Simulation summary

Compound; Symmetry; System; Functional; Calculated band gap [eV]
monoclinic InNaK₂I₄; P2/m; +0.75% strain applied along the [010] axis; HSE06; 3.5